crystal, symmetry, theory, vibrational free energy F_vib at T = 50 K [meV atom⁻¹], vibrational free energy F_vib at T = 100 K [meV atom⁻¹], vibrational free energy F_vib at T = 200 K [meV atom⁻¹], vibrational free energy F_vib at T = 298 K [meV atom⁻¹], vibrational free energy F_vib at T = 600 K [meV atom⁻¹], vibrational free energy F_vib at T = 1000 K [meV atom⁻¹]
WCo₇, P6̄m2, r2SCAN, 36, 34, 19, -5, -124, -340
MoO(P2O7), C2/m, r²SCAN+rVV10, 96, 95, 87, 74, 4, -141